α-cristobalite SiO2(101) with 4.9 single Si-OH groups per nm², reaction O-Co(C5H5)* + H2S → O-Co(SH)* + CpH (co-reactant's ligand exchange; following O-H* + CoCp2 → O-Co(C5H5)* + CpH; the grafted Co is bonded to one O and one OH of the surface), 1.63 nm² simulation cell by RPBE//r²SCAN+rVV10 (remark: not checked against measurements; the reference surface isn't in its lowest form) -> desorption energy of the gaseous product 0.56 eV